First-principles data

Crystal	Space group	System	Method	Remark	Result	measured
Mg3Cu2In	P4/mmm	+0.75% biaxial strain in the (001) plane	r2SCAN meta-GGA	doubtful: the k-mesh, or the interpolation on it, may be too coarse; without LO-TO splitting	highest-frequency Γ mode without LO–TO splitting 264 cm-1	-
cubic Ti2MoRu	#225	-	HSE06 hybrid DFT	-	computed electronic band gap 0.00 eV	-
KPbTlBr6	P312	-	DFT (PBEsol)	-	computed electronic band gap 1.29 eV	-
monoclinic In4AlSb3P2	#8	-0.5% biaxial strain in the (001) plane	Hartree-Fock	doubtful: the k-mesh, or the interpolation on it, may be too coarse	computed electronic band gap 6.10 eV	-
hexagonal CrRh2	#194	-1% biaxial strain in the (11-20) plane	PBEsol+DMFT	-	long-time d-shell moment in the paramagnet (maximum over sites) 0.291 Bohr magnetons; largest instantaneous d-shell magnetic moment 2.080 Bohr magnetons; QP mass enhancement 1.266	-
orthorhombic In4PAsSb2	#38	-	TM	-	formation energy -0.06 eV/atom	-
tetragonal LuTiSn	#129	-	HSE06 hybrid DFT	without LO-TO splitting	highest-frequency Γ mode without LO–TO splitting 241 cm-1	-
GaVO4	Cmcm	-	HSE06+BSE	-	binding energy of the first direct exciton 1.128 eV; spectral position of the lowest-energy bright exciton 3.701 eV; refractive index at 589 nm including excitonic effects 2.147	-
Cd3Mg2SSe4	R3m	-	SevenNet-l3i5 (machine-learned potential)	-	wavenumber of the lowest-lying optical phonon at the Brillouin zone centre (negative if imaginary) 27.85 cm-1	-
monoclinic Ge7C	#8	-	vdW-DF3-opt1	-	density of states N(E) averaged over approximately EF ± 0.2 eV 0.073 states/eV per atom	-
orthorhombic barium zinc oxide	#63	+3% biaxial strain in the (010) plane	r2SCAN meta-GGA	-	largest O–ligand distance in the first coordination shell 2.038 Å; ε⊥ (normal to the (010) plane) -2.123 %	-
BeCN2	I-4m2	+1% uniaxial strain along [001]	HSE06 hybrid DFT	-	computed electronic band gap 4.98 eV	-
LiYSeTe	P3m1	-	DFT (PBEsol)	without LO-TO splitting	highest-frequency Γ mode without LO–TO splitting 347 cm-1	-
trigonal In2Al2PAs3	#156	-	WC	-	computed minimum direct band gap 0.653 eV	-
monoclinic Hg2Al3GaSe4	#8	-	evGW@r²SCAN	doubtful: the cells may differ in a second way, such as a distortion that only some of them made, so their differences needn't come from the stated change	computed electronic band gap 2.27 eV	-
Cd4ZnHgSe6	Cm	-	HSE06 hybrid DFT	-	directionally averaged hole effective mass (harmonic mean) 0.247 m_e; alloy formation enthalpy from the P3m1 parent compounds Cd2HgSe3 and Cd2ZnSe3 -1.066 meV/atom	-
C40 chromium disilicide	#180	-	DD-r²SCANH	-	computed electronic band gap 0.81 eV	band gap 0.35 eV (C40, thermal gap, resistivity and Hall effect)
tetragonal lead(II) tungstate	-	started as C2/c	DFT (PBEsol)	-	formation energy -1.95 eV/atom	formation enthalpy -1121 kJ/mol, or -1.936 eV/atom (tetragonal)
trigonal ZrP2O6F2	#164	+3% biaxial strain in the (0001) plane, other dimensions held	B3LYP	-	computed minimum direct band gap 5.909 eV	-
hexagonal LaSc3N4	#187	on the lattice of YSc3N4	r2SCAN meta-GGA	-	mean nearest-neighbour distance 2.143 Å; average distance from the La site to its 5 nearest neighbors 2.316 Å	-
HfAg	P4/nmm	-	r2SCAN meta-GGA	-	volume per atom 19.3 Å^3/atom	-
hexagonal tripotassium antimonide	-	-	HSE06 hybrid DFT	-	volumetric mass density 2.291 g/cm^3; mean nearest-neighbour distance 3.550 Å; unit-cell parameter a 6.086 Å; c-axis lattice parameter 10.80 Å; average distance from the Sb site to its 11 nearest neighbors 3.768 Å	density 2.35 g/cm³ (hexagonal, calculated density), a = 6.03, c = 10.69 Å (α)
tetragonal ordered Ba0.5Sr0.25Ca0.25	#99	-	r2SCAN meta-GGA	-	unit-cell parameter a 4.971 Å; c-axis lattice parameter 9.248 Å; volumetric mass density 2.924 g/cm^3; mean nearest-neighbour distance 4.146 Å	-
Al3P2Bi	P-4m2	-	TASK	-	me* 0.41 m_e	-